SiO2(101) (α-cristobalite, single SiOH: 4.9 nm⁻²), C atom (in C7H15N2, which has no bond to the surface; bonded to H and 2 C) of reacted N,N'-dimethyl-2,4-pentanediimine (enamine) (turned into C7H15N2 (with H from the slab, with no bond to the surface)), θ = 0.61 nm⁻² by HSE06 ΔSCF on r²SCAN+rVV10 geometries (remark: not checked against measurements; other products may be lower) -> core-level C 1s binding-energy shift (relative to C bonded to H and 2 C in gaseous Hnacnac) 1.21 eV